NdAgCl4 in I41/a, ion: Cl, by: vacancy, directions: 1 by a search for hops corrected in HSE06 (with a learned potential, which alone relaxed some or all structures) => Em(V_Cl) along the lowest-barrier path (HSE06) 0.19 eV